Simulation summary

With GGA-PBEsol, we obtain for Hg3Zn4Te7 (space group Cm) a lowest optical phonon at the zone centre (negative if imaginary) of 22.05 cm⁻¹.
Calculations on Ni₃IrV₃Si₅ (space group R3m, No. 160) with MACE-MPA-0 (machine-learned potential) yield an elastic constant C44 of 40.96 GPa, a Poisson's ratio (Hill average) of 0.378, a longitudinal speed of sound in a polycrystal of 5.289 km/s, a transverse speed of sound in a polycrystal of 2.340 km/s and an elastic Debye temperature of 324.9 K.